We ran transition-state theory on ωB97M-V//r2SCAN+rVV10 on tetraisopropoxohafnium adsorbed on a full inhibitor layer of aniline (bound by aniline + OH* → C6H6N* + H2O; 4.2 per nm²) on amorphous HfO2 with 6.7 OH/nm² (1.19 nm² surface unit cell, gas-phase pressure of 10 Pa) (remark: not checked against measurements; crowded by its periodic images; one patch of a glass that a learned potential made; with estimated vibrations) and found that its log10 of the equilibrium fractional coverage by the intact molecule, ignoring reactions (250 °C) is -5.1.
We ran transition-state theory on optB88-vdW//r2SCAN+rVV10 on tetrakis(dimethylamido)hafnium adsorbed on a full inhibitor layer of pentanenitrile (bound by BuCN → C5H8N* + ½ H2; 2.7 per nm²), less one molecule per cell, on bare tungsten(110) (1.48 nm² surface unit cell, gas-phase pressure of 10 Pa) (remark: not checked against measurements; its electronic state is in doubt; with estimated vibrations) and found that its log10 of the equilibrium fractional coverage by the intact molecule, ignoring reactions (250 °C) is -4.6.